Computed values

We ran HSE on Na<sub>4</sub>AgI<sub>5</sub> (space group R-3m, no. 166) and found that its formation energy is -1.24 eV atom⁻¹. We ran HSE on PdAuAgSn2 (space group P3m1) and found that its formation energy is -0.19 eV atom⁻¹. When PtCu15 (space group P-6m2) is calculated with HSE, the formation energy is -0.03 eV atom⁻¹. We ran MACE-MPA-0 (machine-learned potential) on Ru<sub>2</sub>Ta<sub>2</sub>C<sub>3</sub> (space group C2/m, no. 12) and found that its formation energy is -0.16 eV atom⁻¹. We ran RPA@r2SCAN on Co3PdSe4S4 (space group C2/m) and found that its formation energy is -0.32 eV atom⁻¹. When MgTiN<sub>2</sub> (space group Pnma, no. 62) is calculated with PET-OMat-S (machine-learned potential), the formation energy is -1.36 eV atom⁻¹. We ran MS-PBEl on Ba<sub>2</sub>SnSTe<sub>2</sub>Se (space group Immm, no. 71) and found that its formation energy is -1.22 eV atom⁻¹. We ran SevenNet-l3i5 (machine-learned potential) on Al<sub>5</sub>Ga<sub>3</sub>As<sub>8</sub> (space group Pmm2, no. 25) and found that its formation energy is -0.45 eV atom⁻¹.